r2SCAN meta-GGA predicts that Na₂Mg₅B₄N₈ in C222 has a theoretical band gap of 2.69 eV.